Simulation summary

When PbGe2Te3 in #8 (ε_biax = +1% in the (001) plane) is calculated with r²SCAN (remark: doubtful), the mean clamped-ion dielectric constant is 21.34 and the long-wavelength refractive index n∞ averaged over polarisation directions is 4.620. When Sr4SbBr5 in C2/m is calculated with GGA-PBEsol, the mean clamped-ion dielectric constant is 4.075 and the long-wavelength refractive index n∞ averaged over polarisation directions is 2.019. We ran r²SCAN on Fr3TeS in #174 and found that its mean clamped-ion dielectric constant is 3.889 and its long-wavelength refractive index n∞ averaged over polarisation directions is 1.972. We ran GGA-PBEsol on SrLuAuSTe2 in Cmcm (remark: doubtful) and found that its mean clamped-ion dielectric constant is 10.40 and its long-wavelength refractive index n∞ averaged over polarisation directions is 3.225. When Cu2GaBTe4 in #82 (-0.5% axial strain in the [100] direction) is calculated with GGA-PBEsol (remark: doubtful), the mean clamped-ion dielectric constant is 13.21 and the long-wavelength refractive index n∞ averaged over polarisation directions is 3.634. We ran r²SCAN on BeInAlS4 in #82 and found that its mean clamped-ion dielectric constant is 5.054, its long-wavelength refractive index n∞ averaged over polarisation directions is 2.248 and its double refraction (ne − no) is -0.035. When CaYAgTe3 in #63 is calculated with GGA-PBEsol (remark: doubtful), the mean clamped-ion dielectric constant is 10.67 and the long-wavelength refractive index n∞ averaged over polarisation directions is 3.267. When CaIn2O4 in #11 is calculated with r²SCAN, the mean clamped-ion dielectric constant is 3.795 and the long-wavelength refractive index n∞ averaged over polarisation directions is 1.948. We ran GGA-PBEsol on SrTa2S5O in Cm (+2% uniaxial strain along [001]) (remark: doubtful) and found that its mean clamped-ion dielectric constant is 8.558 and its long-wavelength refractive index n∞ averaged over polarisation directions is 2.925. We ran GGA-PBEsol on CdZnTe2 in Pmc21 (remark: doubtful) and found that its mean clamped-ion dielectric constant is 8.757 and its long-wavelength refractive index n∞ averaged over polarisation directions is 2.959. When ScAsSe3 in P21/m is calculated with r²SCAN (remark: doubtful), the mean clamped-ion dielectric constant is 12.88 and the long-wavelength refractive index n∞ averaged over polarisation directions is 3.589. We ran GGA-PBEsol on Ca2ThTe4 in #65 and found that its mean clamped-ion dielectric constant is 7.443 and its long-wavelength refractive index n∞ averaged over polarisation directions is 2.728. When Ag3AuC4N4S4 in Pm is calculated with r²SCAN, the mean clamped-ion dielectric constant is 3.957 and the long-wavelength refractive index n∞ averaged over polarisation directions is 1.989. When Ti2Pt2GeC in #160 is calculated with EV93 (remark: doubtful), the mean clamped-ion dielectric constant is 20.35 and the long-wavelength refractive index n∞ averaged over polarisation directions is 4.511. We ran r²SCAN on NaBeAs in P4/nmm and found that its mean clamped-ion dielectric constant is 7.303 and its long-wavelength refractive index n∞ averaged over polarisation directions is 2.702. When KRbLaYTe3S in #6 is calculated with r²SCAN, the mean clamped-ion dielectric constant is 5.332 and the long-wavelength refractive index n∞ averaged over polarisation directions is 2.309. When Y3Se2SF3 in #155 is calculated with GGA-PBEsol, the mean clamped-ion dielectric constant is 6.500 and the long-wavelength refractive index n∞ averaged over polarisation directions is 2.550. We ran LDA on MgZnCuInS4 in #82 (remark: doubtful) and found that its mean clamped-ion dielectric constant is 7.060 and its long-wavelength refractive index n∞ averaged over polarisation directions is 2.657. When SrSn2Te3 in #164 is calculated with GGA-PBEsol (remark: doubtful), the mean clamped-ion dielectric constant is 17.60 and the long-wavelength refractive index n∞ averaged over polarisation directions is 4.195. We ran AM05 on RbLiWO4 in #82 and found that its mean clamped-ion dielectric constant is 2.516, its long-wavelength refractive index n∞ averaged over polarisation directions is 1.586 and its double refraction (ne − no) is 0.007. We ran GGA-PBEsol on tetragonal LaOF in #129 and found that its mean clamped-ion dielectric constant is 3.653, its long-wavelength refractive index n∞ averaged over polarisation directions is 1.911 and its double refraction (ne − no) is -0.115. We ran GGA-PBEsol on Ti2Pt2InSb in #122 (remark: doubtful) and found that its mean clamped-ion dielectric constant is 21.02, its mean phonon thermal conductivity κph at a temperature of 300 K is 13.68 W/m-K, its phonon thermal conductivity perpendicular to the c-axis at 300 K is 13.95 W/m-K, its phonon thermal conductivity along the c-axis at 300 K is 13.15 W/m-K, its average lattice thermal conductivity of the isotopically pure crystal at 300 K is 13.83 W/m-K and its long-wavelength refractive index n∞ averaged over polarisation directions is 4.584. When CsSrInI6 in P312 is calculated with r²SCAN, the mean clamped-ion dielectric constant is 3.145 and the long-wavelength refractive index n∞ averaged over polarisation directions is 1.773. We ran EV93 on Li2AgPSe4 in #121 and found that its mean clamped-ion dielectric constant is 5.868 and its long-wavelength refractive index n∞ averaged over polarisation directions is 2.422.